| Formula | Space group | Functional | Result |
|---|---|---|---|
| Y5Ge3 | P63/mcm | GGA-PBE | spin polarisation of the current, negative for the minority spin 0.0 % |
| Li2CaSiO4 | Pmc21 | r2SCAN, for one domain at 0 K | size of the longitudinal piezoelectric coefficient d along c 4.9 pC/N |
| Ba2AgSb | Fm-3m | HSE06 hybrid DFT | calculated band gap 0.50 eV |
| CdBe2Br6 | Pmm2 | r2SCAN, of the electrons alone | birefringence 0.085; refractive index 1.847 |
| CaCO3 | P6322 | HSE06 hybrid DFT | calculated least direct gap 6.55 eV |
| Ni2BeSi2 | P3m1 | r2SCAN meta-GGA | density 5.35 g/cm³; cohesive energy 4.91 eV/atom; states at Fermi level 0.225 per eV per atom |
| Sn2OBrF | C2/m | the Bethe-Salpeter equation (on r2SCAN's bands) | binding energy of the lowest singlet exciton by the Bethe-Salpeter equation 0.365 eV; height of the first bright exciton above the lowest singlet 37 meV; total oscillator strength of the first bright exciton 1.05 per nm³; best-polarised oscillator strength of the first bright exciton 3.2 per nm³ |
| AgBiSeCl2 | Cmcm | r2SCAN+D4 | energy of formation -0.76 eV per atom |
| BaO | P63/mmc | r2SCAN meta-GGA | volume 24.9 Å³ per atom |
| LaNbO4 | I41/amd | r2SCAN meta-GGA | energy of formation -3.35 eV per atom |
| SrPd2Cd2 | I4/mmm | r2SCAN meta-GGA | energy of formation -0.44 eV per atom |
| CuScCl4 | Pc | HSE06 hybrid DFT | calculated band gap 3.49 eV |